Simulation summary

Na2CoFeF6 in C2/m, (110) facet, t_film = 8.9 Å by PBE → surface formation energy 0.5 J/m^2